Simulation summary

crystal, space group, case, experimental value, method, calculated band gap [eV]
ZrW2AlC2, P63/mmc, -, -, r2SCAN meta-GGA, 0.00
ZrTi2WC4, C2/m, -, -, HSE06 hybrid DFT, 0.00
AgCd2GaSe4, Cm, +2% biaxial (010) strain at constant perpendicular cell length, "unstrained AgCd2GaSe4 (phase not stated): band gap 1.7 eV (293 K, approximate value)", r²SCANh, 0.54
SrGe2I6, C2/m, "biaxial ε∥ = -1%, (001) plane", -, GW (G₀W₀@r²SCAN), 3.39
HfZrIr6B, F-43m, "biaxial ε∥ = +1.5%, (001) plane", -, AM05, 0.00
Al2Si2O7, P21/c, -, -, DFT-LDA, 5.12
GaAl5As6, Pmm2, at p = 2 GPa, -, DFT-LDA, 1.34
Ti2NbAl, P4/mmm, -, -, r²SCAN+SOC, 0.00
LaMnNP, P4/nmm, spins antiparallel between neighbouring (110) planes, -, DFT-LDA, 0.00
Hf4NiPd7Pb4, P-43m, -, -, HSE06 hybrid DFT, 0.00
CdSnZn2Te4, Aem2, -, -, AM05, 0.43
SrVSb2, R-3m, at the lattice parameters of SrZrSb2, -, mBEEF, 0.00
Ni2Pt, P-3m1, -, -, WC, 0.00
AlB4N5, I-4, -, -, DD-r²SCANH, 6.09
Mn3Fe2Ni2, R3m, -, -, DFT-LDA, 0.00
Ag3Zn6Ga2BO12, I222, "biaxial ε∥ = +1.5%, (010) plane", -, r2SCAN meta-GGA, 0.50
ordered In0.25Al0.75Sb0.75As0.25, P3m1, "biaxial ε∥ = +1%, (11-20) plane", -, CAM-B3LYP, 2.77
PaAsTe, P4/nmm, -, -, WC, 0.00
RhPt3, Pmmn, -, -, HSEsol, 0.00
ordered ZrNbAl0.5Ga0.5, P4mm, -, -, r2SCAN meta-GGA, 0.00
Hf3TaSe7Te, P3m1, -, -, r²SCAN+rVV10, 0.00
COS, R3m, -, -, r²SCAN+D3(BJ), 5.11
CI3F, Pnma, -, -, r²SCAN+D3(BJ)+SOC, 1.89
La2ScInO6, P21/c, at p = 3 GPa, -, GW (G₀W₀@r²SCAN), 5.65
GaBSi4Sb2, I-4, -, -, GGA-PBEsol, 0.00
As2Te3, Pnma, -, As2Te3 (C2/m): band gap 1.0 eV (298 K), r²SCANh, 0.64
Ru2As2TeSe, P-1, at 4 GPa, -, r²SCAN0, 2.53
Co7LiCu4, Pmm2, -, -, HSE06 hybrid DFT, 0.00
X2-Sc2SiO5, -, -, -, TASK, 5.78
AlSiO3, P-31m, "biaxial ε∥ = +1%, (0001) plane", -, r²SCAN0, 7.91
ZrCoSi, Pnma, "biaxial ε∥ = -1.2%, (010) plane", -, GGA-PBEsol, 0.00
Al7Sb5As2, R3m, "biaxial ε∥ = +1%, (0001) plane", -, GGA-PBEsol, 0.42